Within DFT-r2SCAN, the (010) facet of PtGe₄ [No. 68] (remark: on (010), C next to Ge, H to Ge and Pt) is found to have an E_a(CH₄* dissociation, r2SCAN) of 1.75 eV, an activation barrier E_a for dissociative adsorption of CH₄(g) calculated with the r2SCAN functional of 1.623 eV and a r2SCAN saddle-point energy for CH₄ dissociation of 1.62 eV.